First-principles data

Calculations on Mn2CrCGe(100) (I4/mcm) (10.4 Å slab) with DFT-PBEsol yield a work function of 3.85 eV. Calculations on Zn substituting for Ni in PdNi2S4 (I41/amd) (1 in 8) with DFT-PBEsol yield a lattice constant a of 6.781 Å, a lattice constant c of 9.600 Å, a mean distance from the doped site to its 6 nearest neighbours of 2.407 Å and a change in volume per atom of 1.770 %. With DFT-PBEsol, we obtain for Pb2Sn2HgS5(010) (Cm) (8.3 Å slab) a theoretical band gap of 0.99 eV. With MS1, we obtain for Ba2SrPbO5 (P-42m) (remark: doubtful: the cell and its end members may not have kept one structure) an energy of mixing from Ba3PbO5 and Sr3PbO5 in the P-43m structure of 1.572 meV/atom. Calculations on an Al atom occupying a Zn lattice site (AlZn) in Mg3Zn2 (C2/m) (substitution level 1/12) with DFT-PBEsol yield a density of states within about 0.4 eV of the Fermi level of 0.319 states/eV per atom. With HISS, we obtain for the (001) surface of Ca4IrCu (C2/c) (5.3 Å film) (remark: doubtful) a density of states within about 0.2 eV of the Fermi level of 0.456 states/eV per atom. Calculations on TaIr2Ga(100) (I4/mmm) (8.0 Å slab) with DFT-r2SCAN yield a mean distance to the nearest neighbour of 2.679 Å, a distance between the film's outermost nuclei of 6.554 Å and a shortest distance between two atoms of 2.636 Å. With DFT-r2SCAN, we obtain for a (001)-cut slab of Ni3Bi2Te2 (thickness t ≈ 12 Å (ordered-cell indices), P substitution at the outermost Bi sites) a theoretical band gap of 0.00 eV. With DFT-PBEsol, we obtain for VPdAu(110) (I4mm) (13.6 Å slab) (remark: doubtful) a surface energy of 1.92 J/m². Calculations on a Cd atom occupying an In lattice site (CdIn) (site 1 of 2) in In2Al4N5As (P3m1) (substitution level 1/6) with r2SCAN+SOC yield a substitution energy of 0.44 eV. With r2SCAN+D3(BJ)-ATM, we obtain for TiRu5Si4(101) (P4/mmm) (8.6 Å slab) a density of states within about 0.2 eV of the Fermi level of 0.438 states/eV per atom. Calculations on a Se atom occupying a Sb lattice site (SeSb) (next to 4 Ga) in Ga3Al2P3Sb2 (R3m) (substitution level 1/8) with DFT-r2SCAN yield a substitution energy of -0.23 eV.